Simulation summary

crystal	symmetry	functional	remark	bulk modulus B_0 [GPa]
monoclinic As3Bi2La6Sb	C2/m	SevenNet-l3i5 (machine-learned potential)	-	54
tetragonal ordered TaW0.5Mo0.5	P4/mmm	PET-MAD-S 1.6 (machine-learned potential)	-	183
tetragonal FeP2RhSr	I-4m2	MACE-MPA-0 (machine-learned potential)	-	83
TiNiAl2	Cmcm	DFT-PBEsol	-	137
Ti2VMoC4	R3m	MACE-MPA-0 (machine-learned potential)	-	304
trigonal C5Nb2Si3	P3m1	PET-OMAD-S (machine-learned potential)	-	198
tetragonal NiTa	P4/nmm	MACE-MPA-0 (machine-learned potential)	-	164
HfPt3S8	C2/m	MACE-MPA-0+D3(BJ) (machine-learned potential)	-	53
CoPtNi2Si5	P3m1	MACE-MPA-0 (machine-learned potential)	-	161
Sr2Zn3O5	Immm	DFT-PBEsol	-	120
trigonal Ag3ScZn8	P3m1	PET-OMat-S (machine-learned potential)	-	79
tetragonal ordered Ca3Ga0.5Al0.5	I4/mmm	DFT-PBEsol	-	25
FeRhS4	P21/c	SevenNet-0 (machine-learned potential)	-	126
YSc2Hf3Ir6	Immm	MACE-MPA-0 (machine-learned potential)	doubtful: this method may have relaxed the cell to another structure than the given one	162
monoclinic Br2Cl2FrK2Rb	P2/m	DFT-PBEsol	-	15
Ti4FeRh	P4/mmm	DFT-PBEsol	-	171